Simulation summary

| Compound | System | Method | Remark | ¹⁷O quadrupolar coupling constant C_Q [MHz] |
|---|---|---|---|---|
| amorphous In-Ga-Zn-O (In:Ga:Zn = 3:1:1) | O atom (bonded to 3 In; 3.49 Å from the defect) at an O vacancy holding one H (charge -1; as H on metal; the missing O was bonded to 4 In; nearest metals In at 2.2 Å, In at 2.3 Å, In at 2.5 Å, In at 2.6 Å and Ga at 3.5 Å) | HSE06 on r2SCAN geometries | such values missed their lab check; a learned potential made the glass; it may ionize in a larger cell; metals trap two of the electrons, and in HSE06 such forms are almost never as stable as charge +1 | 5.98 |